First-principles data

HSE06 gives CaCoO in P42/mmc (remark: doubtful: the run may have ended in a false, metastable or unconverged electronic or spin state) a computed E_gap of 0.00 eV.